| formula | space group | case | method | remark | result |
|---|---|---|---|---|---|
| InP (indium monophosphide) | - | indium-site niobium, in its lowest form at each charge | r²SCAN | - | one third of the trace of the isotropic elastic dipole tensor, Tr(P)/3, in the +2 charge state with the Fermi energy at the valence-band edge (positive if the defect expands the lattice) 0.4 eV |
| zinc-blende ZnS | F4̄3m | zinc-site tin, in its lowest form at each charge | HSE | not checked against measurements | isotropic elastic dipole in charge state 0 (positive for lattice expansion) 10.4 eV |